DFT results

| crystal | symmetry | case | functional | remark | EA [eV] |
|---|---|---|---|---|---|
| CdMgSSe (112̄0) surface | P3m1, trigonal | 4.2 Å film | DFT (PBEsol) | - | 3.61 |
| Tl₂YNaCl₆ (112̄0) surface | R3̄, rhombohedral | 11.3 Å film | DFT (PBEsol) | - | 3.18 |
| BiSr₄Te₂Br (100) surface | I4/mmm, tetragonal | 16.4 Å film | DFT (r2SCAN) | - | 2.33 |
| MgBrAt | C2/m, monoclinic | two-dimensional crystal, 1 layer | r²SCAN+D4+SOC | - | 2.29 |
| As₂Te₃ | - | two-dimensional crystal | DFT (LDA) | - | 4.53 |
| ScSb₃Se₄Te₂ | Pm, monoclinic | two-dimensional crystal, 1 layer | DFT (LDA) | doubtful | 4.08 |
| SrAuBi | P63mc | (11-20) surface, 9.6 Å film | DFT (r2SCAN) | - | 3.39 |
| MoW₂S₄Te₂ | - | two-dimensional crystal | DFT (PBEsol) | doubtful | 3.30 |
| Cd₅S₃SeTe (010) surface | Imm2, orthorhombic | 8.5 Å film | DFT (PBEsol) | - | 4.29 |
| InSbS₄ | P2/m, monoclinic | two-dimensional crystal, 1 layer | hybrid DFT (HSE06) | - | 5.65 |
| V₂MgO₂F₈ | - | neutral vanadium vacancy (Vac_V) in a sheet, 26-atom cell | SOGGA | - | 8.88 |
| RbCdInCl6 | P312 | (11-20) surface, 10.0 Å film | N12 | - | 4.00 |
| BiSrO₂Cl (010) surface | P2₁/m, monoclinic | 6.3 Å film | DFT (PBEsol) | - | 1.98 |
| HgHI | P1 | sheet, 1 layer | PBEsol+D3 | - | 4.38 |
| GaInB₂As₄ (010) surface | P1, triclinic | 9.2 Å film | DFT (LDA) | - | 4.59 |
| PbBrI (001) surface | Pnma, orthorhombic | 10.6 Å film | DFT (r2SCAN) | - | 4.07 |